Simulation summary

Compound, Symmetry, Case, Method, Remark, Result
ScSe5 (scandium selenide), Cmcm, "2D sheet, 1L nanosheet", r2SCAN+D3(BJ), -, cleavage energy 0.30 J/m2
Zr4SiGe7, Cm, -, r²SCAN, -, formation energy -0.63 eV/atom
intermetallic U2Ni2In(100) slab, P4/mbm, 3.7 Å thick film, PBEsol, -, density of states within about 0.2 eV of the Fermi level 2.303 states/eV per atom; spin polarisation near the Fermi level 46.42 %; largest spin moment on one atom 1.303 μB
HfZrTiNi4As2P2, Pm, -, HSE06, doubtful: it includes the strain energy of another functional's geometry, formation energy -1.00 eV/atom
Ti4CO(110) slab, I41md, 4.9 Å thick film, SOGGA, -, density of states within about 0.2 eV of the Fermi level 1.337 states/eV per atom
Ba3Cr2O8 (barium chromium oxide), R-3m, "iron-on-chromium substitution, 1 out of 4", PBEsol, -, substitution energy 2.98 eV
Pt3Ag2, I4/mmm, "(101) surface, 8.3 Å film", r²SCAN, -, work function 4.85 eV
Ba3Ga4Si2 (barium gallium silicide), C2/m, "neutral gallium-site vacancy (next to 1 Ga and 2 Si), vs. pure elements, 27 atoms/cell", r²SCAN, -, formation energy 1.87 eV
intermetallic BaMgAu2, -, "(11-20)-oriented slab, approximately 14 Å thick, indexed in the unit cell of the ordered structure", r²SCAN, -, work function 3.05 eV
Au2Ag6Sb (gold silver antimonide), Immm, -, HSE06, -, calculated band gap 0.00 eV
intermetallic FeCo2Ni2, I4mm, "palladium-on-cobalt substitution (next to 8 Co and 4 Fe), 1 out of 18", r²SCAN, -, substitution energy 0.27 eV
intermetallic Ag2AuIn(11-20) slab, P3m1, 9.0 Å thick film, WC, -, calculated band gap 0.00 eV